Calculated properties

crystal & symmetry & system & method & remark & result & experiment \\
\hline
ScCu2InO4 & P-3m1 & N substituting for O (site 2 of 2), 25% N & DFT (LDA) & doubtful: the moment doesn't fit the electron count, so bands are partly filled on this k-mesh & net spin magnetisation per cell 0.713 Bohr magnetons; largest single-site spin moment (m_max) 0.306 Bohr magnetons & - \\
Fe3CoPdNi & Amm2 & - & BLYP & - & density of electronic states g(E) within roughly 0.4 eV on either side of the Fermi level 0.969 states/eV per atom; spin polarization near E_F -35.55 %; largest single-site spin moment (m_max) 2.681 Bohr magnetons & - \\
tantalum mononitride (TaN) & P-62m & - & DFT-PBEsol & - & length of lattice vector a 5.174 angstrom; c-axis length 2.895 angstrom; ρ 14.47 g/cm^3; average nearest-neighbor distance 2.074 angstrom; shortest interatomic distance 2.035 angstrom & a = 5.191, c = 2.906 Å (ε, hexagonal), density 14.3 g/cm³ (ε, hexagonal) \\
BaSrTi2O6 & P4mm & Pb substituting for Sr, 1 in 4 & HSEsol & - & calculated maximum gap around the Fermi energy 3.253 eV; calculated HOMO-LUMO energy gap ΔE_HL 3.253 eV & Ba0.5Sr0.5TiO3 (alloy, Pm-3m): optical gap 3.05 eV (film, spin-coated at 5500 rpm on Si, annealed at 850 C, Tauc plot from reflectance) \\